Relaxed structures from a DFT study of interstitial H near the interface of HfO2 on Ge(001)

They can include metastable forms and reference structures, such as a clean host or a free molecule. Learned potentials proposed many of the starting structures, and made any amorphous part.

A periodic cell (Ge88H5Hf37O86, charge +1), relaxed in r2SCAN:
216
Lattice="11.3521 0 0 0 11.3521 0 -0.0988 -0.4446 27.7928" pbc="T T T"
Ge 11.058 8.825 0.428
Ge 0.466 2.518 0.521
Ge 8.178 5.527 0.506
Ge 5.897 7.974 0.485
Ge 2.71 0.066 0.587
Ge 8.757 0.028 0.659
Ge 5.16 3.245 0.671
Ge 3.365 5.027 0.714
Ge 9.837 7.039 1.676
Ge 7.105 9.817 1.712
Ge 4.239 1.387 1.944
Ge 1.326 9.915 1.929
Ge 10.127 1.44 2.031
Ge 1.54 4.118 2.023
Ge 6.977 4.115 2.048
Ge 4.262 6.926 1.966
Ge 11.32 5.631 3.174
Ge 8.507 8.435 3.245
Ge 5.694 11.232 3.211
Ge 2.797 8.432 3.257
Ge 8.541 2.766 3.357
Ge 2.843 2.679 3.492
Ge 5.688 5.617 3.477
Ge 0.036 11.281 3.477
Ge 7.115 1.27 4.696
Ge 9.947 4.242 4.725
Ge 1.392 6.993 4.674
Ge 4.257 9.852 4.686
Ge 4.267 4.151 4.826
Ge 7.125 7.069 4.783
Ge 9.905 9.818 4.75
Ge 1.438 1.316 4.907
Ge 2.809 5.593 6.141
Ge -0.003 8.398 6.131
Ge 5.721 2.708 6.153
Ge -0.013 2.796 6.195
Ge 8.537 5.638 6.18
Ge 5.666 8.46 6.164
Ge 2.887 11.23 6.219
Ge 8.502 11.244 6.16
Ge 4.313 1.322 7.612
Ge 9.909 1.336 7.577
Ge 1.432 4.2 7.606
Ge 7.116 4.164 7.559
Ge 4.226 7.015 7.557
Ge 9.958 7.023 7.618
Ge 1.417 9.798 7.569
Ge 7.099 9.856 7.601
Ge 5.653 5.575 8.949
Ge -0.005 -0.113 8.959
Ge 5.711 -0.094 9.037
Ge 2.873 2.764 8.993
Ge 8.527 2.778 9.006
Ge 0.016 5.599 9.027
Ge 2.808 8.394 9.01
Ge 8.542 8.464 9.022
Ge 1.423 1.311 10.336
Ge 7.084 7 10.338
Ge 7.13 1.351 10.426
Ge 9.985 4.16 10.435
Ge 4.243 9.82 10.382
Ge 4.26 4.198 10.451
Ge 1.381 7.022 10.484
Ge 9.968 9.874 10.49
Ge 2.819 -0.093 11.752
Ge 0.052 2.673 11.819
Ge 5.704 2.75 11.834
Ge 8.548 5.653 11.753
Ge 5.643 8.37 11.761
Ge 8.595 0.019 11.885
Ge 2.759 5.561 11.879
Ge 0.015 8.453 11.976
Ge 7.31 4.075 13.148
Ge 7.066 9.898 13.066
Ge 4.179 1.352 13.17
Ge 4.209 6.964 13.237
Ge 1.343 4.133 13.308
Ge 1.499 9.916 13.336
Ge 10.064 1.336 13.419
Ge 9.912 6.986 13.353
Ge 5.913 5.624 14.296
Ge 5.522 -0.195 14.436
Ge 10.838 5.087 14.548
Ge 8.204 8.351 14.535
Ge 9.152 3.277 14.625
Ge 3.196 8.721 14.629
Ge 2.641 2.535 14.677
O 6.774 7.212 14.696
Ge 0.282 0.07 14.896
O 4.396 9.985 15.239
O 1.498 1.33 15.524
H 6.332 0.464 15.569
O 5.857 5.186 16.015
H 11.288 5.346 15.972
O 3.533 2.836 16.135
O 2.586 8.454 16.232
O 7.997 8.803 16.246
O 8.76 2.993 16.343
O 10.893 10.786 16.328
O 3.005 5.629 16.367
O 8.468 5.924 16.663
Hf 6.574 7.104 16.842
O 0 7.907 17.021
O 4.952 8.048 17.201
O 4.318 0.524 17.321
Hf 1.829 6.898 17.431
O 8.066 0.491 17.471
O 5.787 3.017 17.497
Hf 7.503 4.171 17.459
Hf 3.984 4.396 17.549
O 2.073 10.643 17.544
Hf 4.006 9.793 17.553
Hf 2.421 1.312 17.684
Hf 6.193 1.091 17.939
O 0.257 5.642 17.927
Hf 0.239 9.709 18.031
O 2.199 3.327 18.121
Hf 8.164 9.815 18.137
Hf 9.826 6.722 18.183
O 6.099 10.264 18.206
O 5.834 5.608 18.361
Hf 9.723 1.556 18.473
O 7.606 7.699 18.511
O 0.498 1.2 18.56
O 9.852 10.901 18.813
O 2.796 5.673 18.906
O 1.857 8.326 18.899
O 9.853 8.62 18.854
O 8.045 2.708 18.977
O 10.473 3.466 18.972
O 8.332 5.245 18.958
Hf 0.908 4.279 19.296
O 3.944 9.883 19.572
O 2.885 1.127 19.738
O 5.755 0.969 19.846
O 4.251 3.758 19.867
Hf 6.785 6.437 19.911
O 0.549 10.206 20.071
O 7.762 10.173 20.121
O 10.25 6.128 20.176
Hf 9.081 4.016 20.454
O 5.961 8.157 20.496
Hf 5.752 10.236 20.547
Hf 0.997 0.859 20.617
O 10.083 1.363 20.59
Hf 2.418 9.095 20.746
O 1.258 2.873 20.842
Hf 4.427 2.077 20.875
Hf 3.411 5.427 20.857
Hf 9.606 10.39 20.923
O 1.254 5.445 21.04
O 7.868 5.446 21.315
O 3.353 7.355 21.328
O 5.38 5.777 21.468
O 10.463 3.915 21.933
Hf 11 6.738 21.928
O 9.556 8.574 21.904
O 8.068 3.014 22.032
O 4.182 9.548 22.032
O 2.021 10.844 21.973
O 0.909 8.319 22.146
O 5.444 0.321 22.207
O 8.374 0.141 22.335
O 10.904 -0.117 22.374
Hf 5.174 7.767 22.385
O 3.231 1.752 22.477
O 5.355 3.153 22.485
Hf 1.032 3.876 22.636
O 3.061 4.406 22.562
Hf 9.68 1.826 22.73
Hf 6.784 4.504 22.712
O 6.763 9.224 22.701
Hf 3.659 -0.127 23.269
O 9.543 6.416 23.344
O 6.781 6.71 23.372
Hf 0.609 9.888 23.443
O 0.35 2.073 23.456
O 0.642 5.717 23.567
Hf 8.392 8.205 23.617
Hf 6.838 -0.19 23.697
Hf 3.905 3.183 23.976
O 4.604 7.486 24.315
O 2.435 9.895 24.309
O 9.498 3.362 24.427
O 10.352 9.045 24.441
O 9.234 0.944 24.602
O 5.012 10.406 24.603
O 6.66 1.623 24.73
O 1.939 3.683 24.676
O 7.362 4.557 24.69
O 3.138 1.382 24.918
O 4.841 4.739 24.856
O 7.975 9.86 24.875
Hf 9.292 5.335 24.997
O 0.276 -0.119 25.157
Hf 1.184 1.71 25.274
Hf 6.065 6.313 25.284
Hf 1.622 5.706 25.387
O 8.155 6.972 25.465
Hf 3.728 8.92 25.536
Hf 8.204 2.382 25.634
O 2.227 7.514 25.645
Hf 9.715 10.606 25.584
O 11.073 5.368 26.208
H 11.109 4.457 26.602
O 5.252 7.831 26.639
O -0.028 2.662 26.696
O 8.627 4.112 26.921
H 0.235 7.983 26.889
O 8.509 0.597 26.982
H 5.532 2.421 27.045
O 2.559 4.974 26.977
O 3.392 9.966 27.218
O 1.565 0.893 27.562
O 6.698 6.057 27.59
O 9.853 9.766 27.576

A periodic cell (Ge88H5Hf37O86, charge -1), relaxed in r2SCAN:
216
Lattice="11.3521 0 0 0 11.3521 0 -0.0988 -0.4446 27.7928" pbc="T T T"
Ge 8.213 5.428 0.273
Ge 0.423 2.498 0.505
Ge 5.888 7.904 0.481
Ge 11.051 8.781 0.489
Ge 2.708 0.063 0.627
Ge 8.735 11.295 0.638
Ge 5.164 3.278 0.737
Ge 3.343 5.019 0.697
Ge 9.789 6.987 1.733
Ge 7.107 9.757 1.742
Ge 4.237 1.4 1.966
Ge 10.062 1.432 1.998
Ge 1.492 4.131 1.995
Ge 6.987 4.244 2.042
Ge 4.218 6.919 1.978
Ge 1.301 9.928 1.961
Ge 11.319 5.656 3.205
Ge 5.697 11.229 3.215
Ge 8.508 2.812 3.323
Ge 8.522 8.427 3.294
Ge 2.784 8.454 3.275
Ge -0.001 -0.038 3.477
Ge 2.814 2.704 3.48
Ge 5.66 5.649 3.508
Ge 7.115 1.295 4.686
Ge 9.939 4.243 4.728
Ge 1.398 6.998 4.701
Ge 4.252 9.863 4.701
Ge 4.239 4.166 4.833
Ge 7.103 7.092 4.814
Ge 9.891 9.845 4.775
Ge 1.411 1.342 4.905
Ge 5.702 2.716 6.147
Ge -0.013 8.41 6.139
Ge 8.49 -0.078 6.174
Ge 11.32 2.81 6.212
Ge 2.802 5.605 6.171
Ge 8.518 5.638 6.183
Ge 5.652 8.48 6.194
Ge 2.865 11.248 6.214
Ge 4.294 1.334 7.613
Ge 9.895 1.352 7.597
Ge 1.412 4.215 7.624
Ge 7.098 4.167 7.564
Ge 4.218 7.024 7.582
Ge 9.939 7.031 7.62
Ge 1.404 9.811 7.575
Ge 7.087 9.881 7.617
Ge -0.021 -0.105 8.97
Ge 5.69 -0.078 9.047
Ge 2.856 2.774 9.002
Ge 8.507 2.789 9.021
Ge -0.009 5.611 9.04
Ge 5.644 5.579 8.966
Ge 2.79 8.404 9.02
Ge 8.528 8.473 9.03
Ge 1.405 1.321 10.345
Ge 7.111 1.361 10.44
Ge 7.075 7.005 10.351
Ge 4.226 9.828 10.388
Ge 4.245 4.202 10.464
Ge 9.961 4.17 10.45
Ge 1.359 7.032 10.493
Ge 9.954 9.878 10.502
Ge 2.8 -0.088 11.756
Ge 0.031 2.681 11.829
Ge 8.527 5.655 11.777
Ge 5.627 8.374 11.765
Ge 8.576 0.021 11.894
Ge 5.687 2.756 11.853
Ge 2.737 5.567 11.883
Ge -0.004 8.457 11.993
Ge 7.051 9.897 13.075
Ge 4.159 1.349 13.177
Ge 7.288 4.077 13.179
Ge 4.189 6.967 13.237
Ge 1.324 4.14 13.318
Ge 1.485 9.923 13.343
Ge 10.043 1.342 13.431
Ge 9.894 6.985 13.372
Ge 5.876 5.623 14.315
Ge 5.506 -0.195 14.444
Ge 8.176 8.337 14.543
Ge 10.822 5.087 14.568
Ge 3.185 8.725 14.627
Ge 2.623 2.538 14.676
Ge 9.135 3.277 14.655
O 6.745 7.204 14.715
Ge 0.264 0.075 14.899
O 4.399 9.97 15.244
O 1.474 1.341 15.521
H 6.321 0.474 15.566
O 5.804 5.188 16.031
H 11.271 5.344 15.994
O 3.539 2.839 16.114
O 2.572 8.453 16.222
O 7.977 8.783 16.25
O 2.97 5.62 16.344
O 10.87 10.785 16.325
O 8.758 2.985 16.376
O 8.431 5.896 16.68
Hf 6.546 7.096 16.871
O 0.005 7.902 17.005
O 4.907 8.011 17.23
O 4.289 0.522 17.314
Hf 1.815 6.898 17.425
O 8.059 0.494 17.461
O 5.773 2.999 17.489
Hf 7.479 4.157 17.495
Hf 3.965 4.393 17.534
O 2.054 10.643 17.523
Hf 3.993 9.781 17.57
Hf 2.397 1.305 17.693
Hf 6.171 1.062 17.928
O 0.235 5.646 17.935
Hf 0.227 9.704 18.025
O 2.164 3.329 18.079
Hf 8.151 9.816 18.126
O 6.086 10.251 18.11
Hf 9.796 6.709 18.196
O 5.827 5.588 18.375
O 0.467 1.221 18.55
Hf 9.704 1.564 18.469
O 7.587 7.681 18.527
O 9.83 8.626 18.782
O 9.834 10.912 18.825
O 2.785 5.672 18.879
O 1.867 8.338 18.884
O 8.006 2.69 19.005
O 10.424 3.484 18.977
O 8.31 5.227 18.993
Hf 0.877 4.254 19.284
O 3.956 9.894 19.585
O 2.853 1.119 19.726
O 5.735 0.933 19.83
O 4.215 3.747 19.818
Hf 6.763 6.413 19.946
O 0.57 10.221 20.045
O 7.724 10.175 20.091
O 10.2 6.19 20.176
Hf 9.019 3.971 20.501
O 5.93 8.139 20.494
Hf 0.968 0.863 20.634
O 10.05 1.392 20.585
Hf 5.747 10.221 20.615
Hf 4.416 2.071 20.845
O 1.247 2.876 20.826
Hf 3.392 5.428 20.828
Hf 2.408 9.12 20.752
Hf 9.549 10.452 20.933
O 1.22 5.452 21.002
O 3.317 7.354 21.317
O 7.795 5.37 21.35
O 5.334 5.776 21.467
O 9.558 8.638 21.846
O 10.445 3.881 21.913
Hf 11.011 6.79 21.895
O 2.011 10.873 21.976
O 0.915 8.36 22.146
O 4.139 9.541 22.052
O 5.414 0.327 22.197
O 8.06 3.004 22.158
O 10.904 -0.08 22.348
O 8.351 0.16 22.305
O 5.348 3.146 22.389
Hf 5.133 7.754 22.392
O 3.232 1.769 22.461
O 3.036 4.397 22.512
Hf 1.017 3.896 22.632
O 6.709 9.268 22.633
Hf 9.699 1.843 22.753
Hf 6.723 4.503 22.831
O 9.528 6.498 23.245
Hf 3.643 -0.108 23.296
O 6.785 6.724 23.315
O 0.372 2.075 23.425
O 0.589 5.712 23.532
Hf 0.588 9.925 23.459
Hf 8.359 8.259 23.553
Hf 6.812 -0.116 23.717
Hf 3.908 3.187 23.92
O 4.64 7.523 24.335
O 2.418 9.921 24.327
O 10.326 9.082 24.4
O 9.636 3.459 24.496
O 5.065 4.749 24.524
O 9.162 0.983 24.58
O 5.009 10.44 24.601
O 6.556 1.699 24.666
O 1.943 3.71 24.651
O 7.505 4.58 24.838
O 7.95 9.897 24.804
O 3.136 1.402 24.901
Hf 9.499 5.463 24.941
O 0.235 -0.082 25.137
Hf 1.169 1.744 25.267
Hf 6.158 6.379 25.287
O 8.142 7.103 25.348
Hf 1.524 5.735 25.432
Hf 8.145 2.524 25.549
O 2.234 7.537 25.642
Hf 3.707 8.918 25.56
Hf 9.668 10.637 25.583
O 11.078 5.749 26.132
O 5.276 7.874 26.646
O -0.052 2.573 26.674
O 8.425 0.405 26.931
O 2.702 4.981 26.898
H 8.987 5.617 26.949
H 0.33 7.974 26.997
H 5.434 2.445 27.091
O 3.382 9.968 27.243
O 8.216 3.329 27.351
O 6.606 5.975 27.497
O 1.574 0.882 27.6
O 9.87 9.711 27.578

A periodic cell (Ge88H5Hf37O86, charge -1), relaxed in r2SCAN:
216
Lattice="11.3521 0 0 0 11.3521 0 -0.0988 -0.4446 27.7928" pbc="T T T"
Ge 0.616 2.535 0.188
Ge 5.823 7.954 0.524
Ge 11.081 8.733 0.509
Ge 5.035 3.235 0.644
Ge 8.086 5.492 0.56
Ge 3.242 5.042 0.661
Ge 2.561 11.267 0.691
Ge 8.847 11.295 0.755
Ge 9.764 6.998 1.704
Ge 7.074 9.794 1.706
Ge 4.118 1.357 1.904
Ge 10.182 1.53 1.986
Ge 1.406 4.09 1.957
Ge 4.18 6.883 1.978
Ge 6.877 4.037 2.058
Ge 1.265 9.801 2.095
Ge 11.216 5.57 3.183
Ge 5.612 11.207 3.175
Ge 8.461 2.662 3.339
Ge 8.43 8.402 3.26
Ge 2.725 2.654 3.445
Ge 2.744 8.337 3.35
Ge 5.609 5.568 3.476
Ge 11.286 11.282 3.492
Ge 7.012 1.234 4.696
Ge 9.838 4.179 4.717
Ge 1.305 6.909 4.706
Ge 4.21 9.824 4.692
Ge 4.163 4.107 4.803
Ge 7.055 7.027 4.783
Ge 9.834 9.793 4.755
Ge 1.37 1.286 4.908
Ge 5.63 2.68 6.143
Ge 11.279 8.366 6.129
Ge 11.273 2.775 6.189
Ge 2.736 5.539 6.157
Ge 8.475 5.608 6.18
Ge 5.619 8.439 6.167
Ge 2.84 11.217 6.215
Ge 8.422 11.218 6.151
Ge 7.04 4.141 7.542
Ge 4.166 6.987 7.536
Ge 1.362 9.778 7.547
Ge 4.255 1.305 7.627
Ge 9.841 1.315 7.557
Ge 1.36 4.17 7.624
Ge 9.899 6.998 7.622
Ge 7.049 9.837 7.611
Ge 11.294 -0.124 8.932
Ge 5.602 5.57 8.938
Ge 5.674 -0.101 9.044
Ge 2.815 2.751 9
Ge 8.473 2.77 8.982
Ge 11.317 5.593 9.043
Ge 2.76 8.377 8.982
Ge 8.504 8.456 9.025
Ge 1.361 1.298 10.32
Ge 7.041 6.997 10.325
Ge 7.107 1.354 10.427
Ge 9.921 4.148 10.429
Ge 4.212 4.199 10.439
Ge 4.2 9.794 10.352
Ge 1.349 7.029 10.484
Ge 9.943 9.871 10.486
Ge 2.776 -0.115 11.698
Ge 8.496 5.655 11.745
Ge 5.614 8.374 11.748
Ge 0.008 2.675 11.805
Ge 5.663 2.757 11.811
Ge 8.598 0.033 11.886
Ge 2.731 5.575 11.877
Ge -0.001 8.474 11.986
Ge 7.045 9.925 13.036
Ge 4.127 1.333 13.088
Ge 7.235 4.1 13.143
Ge 4.181 6.988 13.237
Ge 1.309 4.136 13.277
Ge 9.882 6.999 13.332
Ge 1.481 9.972 13.348
Ge 10.06 1.361 13.454
Ge 5.876 5.67 14.323
Ge 5.527 -0.125 14.391
Ge 10.805 5.094 14.517
Ge 8.191 8.388 14.504
Ge 2.688 2.587 14.599
Ge 9.092 3.314 14.583
Ge 3.21 8.784 14.599
O 6.776 7.241 14.706
Ge 0.368 0.184 14.955
O 4.444 10.027 15.221
H 6.312 0.61 15.488
O 1.602 1.43 15.574
O 3.912 3.139 15.669
H 11.256 5.331 15.946
O 5.884 5.282 16.054
O 3.088 5.665 16.155
O 2.68 8.462 16.208
O 8.029 8.847 16.212
O 8.687 3.074 16.281
O 11.031 10.816 16.384
O 8.517 5.982 16.678
Hf 6.678 7.175 16.874
O 0.187 7.81 16.89
Hf 4.137 4.411 17.297
Hf 1.985 6.825 17.346
O 5 8.023 17.286
O 4.371 0.714 17.412
O 2.235 10.651 17.396
O 8.249 0.568 17.532
O 5.873 3.064 17.455
Hf 7.575 4.244 17.519
Hf 4.194 9.835 17.502
O 2.387 3.265 17.833
O 6.199 10.396 17.762
Hf 2.468 1.225 17.901
O 0.373 5.618 17.916
Hf 0.521 9.59 17.897
Hf 6.291 1.165 18.008
Hf 9.962 6.822 18.09
Hf 8.252 9.927 18.115
O 6.014 5.638 18.394
O 9.964 8.864 18.388
O 7.71 7.791 18.543
O 0.479 1.301 18.636
Hf 9.741 1.584 18.652
O 3.012 5.597 18.713
O 2.022 8.275 18.808
O 10.477 3.555 18.911
O 8.006 2.739 18.998
O 8.499 5.298 19.009
Hf 1.032 4.112 19.105
O 9.744 -0.275 19.401
O 4.077 9.903 19.551
O 0.918 10.285 19.818
O 5.768 0.903 19.902
O 2.871 1.092 19.874
O 4.307 3.675 19.904
Hf 6.917 6.521 19.952
O 10.349 6.712 20.033
O 7.553 10.126 20.034
Hf 9.127 4.01 20.489
O 5.974 8.171 20.584
Hf 0.85 0.826 20.725
O 1.384 5.352 20.746
Hf 3.47 5.407 20.711
Hf 2.443 9.116 20.68
O 10.007 1.877 20.779
O 1.206 2.852 20.77
Hf 5.678 10.26 20.772
Hf 4.45 2.057 20.969
Hf 9.164 10.361 21.22
O 3.361 7.334 21.253
O 7.95 5.512 21.359
O 5.42 5.772 21.447
O 10.521 4.559 21.817
Hf 10.853 6.766 21.924
O 0.845 8.364 21.997
O 9.363 8.521 21.971
O 1.948 10.884 22.029
O 8.077 3.126 22.094
O 4.103 9.551 22.076
O 10.812 -0.177 22.175
O 8.174 0.259 22.429
O 5.355 0.356 22.355
Hf 5.084 7.731 22.393
O 3.168 1.792 22.499
Hf 1.036 4.019 22.47
O 3.074 4.442 22.476
O 5.353 3.15 22.604
Hf 6.759 4.578 22.733
Hf 9.517 1.861 22.82
O 6.703 9.308 22.762
O 0.226 2.167 23.225
Hf 3.545 -0.074 23.366
O 0.808 5.888 23.396
O 6.7 6.772 23.391
Hf 0.588 9.853 23.362
O 9.514 6.469 23.49
Hf 8.29 8.172 23.763
Hf 6.687 -0.201 23.959
Hf 3.778 3.265 23.974
O 4.52 7.503 24.335
O 2.399 9.799 24.262
O 9.435 3.369 24.447
O 10.339 9.043 24.416
O 9.386 0.864 24.625
O 1.764 3.738 24.56
O 7.246 4.68 24.674
O 4.917 10.483 24.724
O 2.953 1.4 24.895
O 4.708 4.763 24.909
O 0.33 -0.137 24.99
O 6.878 1.558 24.98
O 7.992 9.889 24.956
Hf 0.968 1.801 25.104
Hf 9.222 5.36 25.124
Hf 5.968 6.301 25.317
Hf 1.405 5.756 25.369
O 8.037 7.027 25.547
Hf 3.577 8.845 25.606
Hf 9.82 10.552 25.645
O 2.077 7.56 25.731
Hf 8.502 2.245 25.866
O 10.956 5.641 26.07
O 10.781 2.151 26.55
O 5.155 7.801 26.682
O 2.503 5.034 26.918
O 8.536 0.425 27.036
H 5.433 2.396 27.036
H 1.737 2.569 26.965
O 8.544 4.102 26.955
H 0.344 7.903 27.016
O 3.29 9.888 27.288
O 6.612 6.024 27.634
O 9.894 9.657 27.635
O 1.092 0.379 27.767

A periodic cell (Ge88H5Hf37O86, charge -1), relaxed in r2SCAN:
216
Lattice="11.3521 0 0 0 11.3521 0 -0.0988 -0.4446 27.7928" pbc="T T T"
H 7.894 2.707 0.33
Ge 0.286 2.406 0.517
Ge 8.157 5.537 0.5
Ge 5.805 7.922 0.532
Ge 11.11 8.671 0.517
Ge 2.602 0.045 0.634
Ge 4.944 3.19 0.569
Ge 3.221 5.022 0.667
Ge 8.827 11.162 0.709
Ge 7.133 3.639 1.533
Ge 7.057 9.743 1.735
Ge 9.774 7 1.751
Ge 4.141 1.363 1.957
Ge 1.407 4.066 1.962
Ge 4.223 6.819 2.017
Ge 1.301 9.847 2.002
Ge 10.083 1.303 2.106
Ge 11.25 5.574 3.188
Ge 5.642 11.213 3.195
Ge 8.474 2.673 3.335
Ge 5.796 5.402 3.289
Ge 2.788 8.375 3.276
Ge 8.428 8.383 3.303
Ge 2.751 2.676 3.48
Ge 0.024 11.205 3.547
Ge 7.037 1.244 4.707
Ge 4.236 4.174 4.744
Ge 9.849 4.204 4.709
Ge 1.339 6.957 4.669
Ge 6.984 6.98 4.744
Ge 4.222 9.826 4.69
Ge 9.841 9.777 4.779
Ge 1.394 1.307 4.927
Ge 5.633 2.708 6.123
Ge 2.771 5.562 6.111
Ge 11.301 8.36 6.135
Ge 11.269 2.784 6.189
Ge 8.458 5.628 6.159
Ge 5.632 8.438 6.159
Ge 2.858 11.221 6.22
Ge 8.444 11.229 6.163
Ge 7.057 4.143 7.535
Ge 4.177 6.994 7.529
Ge 1.378 9.78 7.549
Ge 4.279 1.315 7.615
Ge 9.856 1.322 7.569
Ge 1.381 4.196 7.589
Ge 9.906 6.99 7.611
Ge 7.056 9.839 7.604
Ge 11.312 -0.122 8.934
Ge 5.614 5.573 8.928
Ge 5.69 -0.093 9.041
Ge 2.827 2.764 8.976
Ge 8.482 2.776 8.987
Ge -0.022 5.593 9.032
Ge 2.775 8.377 8.983
Ge 8.516 8.459 9.014
Ge 1.38 1.309 10.311
Ge 7.052 7.001 10.318
Ge 4.214 9.8 10.349
Ge 7.116 1.358 10.43
Ge 4.222 4.204 10.429
Ge 9.938 4.152 10.426
Ge 1.357 7.031 10.48
Ge 9.953 9.873 10.481
Ge 2.79 -0.107 11.695
Ge 8.509 5.661 11.739
Ge 5.627 8.378 11.744
Ge 0.022 2.677 11.803
Ge 5.668 2.762 11.808
Ge 8.608 0.034 11.884
Ge 2.74 5.576 11.872
Ge 0.008 8.476 11.982
Ge 7.054 9.926 13.038
Ge 4.137 1.338 13.092
Ge 7.248 4.103 13.133
Ge 4.192 6.989 13.232
Ge 1.322 4.136 13.277
Ge 9.89 7.002 13.33
Ge 1.492 9.974 13.344
Ge 10.072 1.36 13.451
Ge 5.887 5.667 14.319
Ge 5.535 -0.125 14.393
Ge 10.814 5.095 14.511
Ge 8.199 8.388 14.507
Ge 2.694 2.584 14.607
Ge 9.1 3.314 14.578
Ge 3.216 8.781 14.599
O 6.783 7.241 14.706
Ge 0.376 0.18 14.958
O 4.447 10.028 15.222
H 6.314 0.606 15.496
O 1.606 1.426 15.581
O 3.912 3.135 15.685
H 11.262 5.332 15.941
O 5.894 5.272 16.05
O 3.098 5.663 16.171
O 2.683 8.457 16.207
O 8.033 8.845 16.215
O 8.685 3.074 16.275
O 11.038 10.808 16.385
O 8.52 5.98 16.677
Hf 6.68 7.171 16.869
O 0.191 7.803 16.893
Hf 4.138 4.406 17.309
O 5.005 8.023 17.282
O 4.374 0.71 17.425
Hf 1.983 6.821 17.352
O 2.236 10.644 17.405
O 8.256 0.562 17.546
O 5.872 3.057 17.468
Hf 7.573 4.236 17.514
Hf 4.199 9.835 17.499
O 6.204 10.394 17.771
Hf 2.471 1.217 17.918
O 2.39 3.257 17.852
O 0.374 5.604 17.914
Hf 0.516 9.585 17.903
Hf 6.297 1.16 18.025
Hf 9.959 6.803 18.087
Hf 8.257 9.917 18.123
O 6.003 5.633 18.388
O 9.965 8.84 18.396
O 7.705 7.786 18.544
O 0.483 1.298 18.651
Hf 9.746 1.574 18.67
O 2.994 5.584 18.735
O 2.018 8.268 18.811
O 10.48 3.545 18.932
O 8.009 2.729 19.006
O 8.489 5.284 19.002
Hf 1.033 4.111 19.119
O 9.766 -0.296 19.395
O 4.082 9.897 19.549
O 0.926 10.282 19.823
O 5.762 0.907 19.918
O 2.874 1.084 19.893
O 4.302 3.672 19.933
Hf 6.908 6.513 19.945
O 10.339 6.652 20.034
O 7.557 10.155 20.041
Hf 9.122 4.002 20.496
O 5.978 8.172 20.578
Hf 0.848 0.816 20.743
Hf 3.454 5.4 20.733
Hf 2.453 9.119 20.673
O 10.004 1.844 20.804
O 1.215 2.843 20.786
O 1.359 5.352 20.777
Hf 5.683 10.262 20.777
Hf 4.441 2.051 20.993
Hf 9.171 10.393 21.229
O 7.938 5.497 21.344
O 3.358 7.332 21.252
O 5.407 5.769 21.441
O 10.516 4.502 21.853
Hf 10.894 6.73 21.906
O 9.367 8.547 21.924
O 0.861 8.343 21.987
O 1.957 10.874 22.035
O 8.072 3.122 22.108
O 4.106 9.555 22.074
O 10.832 -0.202 22.194
O 5.352 0.362 22.368
Hf 5.083 7.734 22.381
O 8.199 0.279 22.492
O 3.162 1.785 22.534
Hf 1.034 3.977 22.498
O 3.065 4.435 22.504
O 5.342 3.14 22.637
Hf 6.748 4.574 22.724
O 6.701 9.334 22.737
Hf 9.519 1.88 22.872
O 0.247 2.111 23.253
Hf 3.545 -0.087 23.378
O 0.819 5.858 23.408
O 9.518 6.478 23.42
O 6.705 6.782 23.355
Hf 0.603 9.818 23.351
Hf 8.301 8.166 23.705
Hf 6.685 -0.197 23.963
Hf 3.771 3.269 24.007
O 4.551 7.525 24.332
O 2.417 9.75 24.251
O 10.355 8.996 24.373
O 9.447 3.359 24.477
O 1.744 3.695 24.587
O 7.244 4.7 24.644
O 9.502 0.904 24.707
O 4.922 10.493 24.736
O 2.931 1.392 24.935
O 4.699 4.784 24.925
O 8.007 9.887 24.912
O 0.372 -0.206 25.049
O 6.954 1.537 25.034
Hf 0.954 1.741 25.143
Hf 9.249 5.363 25.081
Hf 5.997 6.319 25.301
Hf 1.418 5.729 25.375
O 8.053 7.043 25.497
Hf 3.596 8.838 25.619
Hf 9.829 10.495 25.614
O 2.153 7.499 25.801
Hf 8.531 2.241 25.966
O 10.964 5.714 26.036
O 10.933 2.305 26.669
O 5.176 7.819 26.687
O 8.647 4.254 26.846
H 5.113 2.27 26.924
O 2.424 4.842 26.908
O 8.664 0.317 27.005
H 0.388 7.814 27.045
O 3.277 9.973 27.238
O 1.446 0.847 27.61
O 6.651 6.05 27.624
O 9.934 9.581 27.61
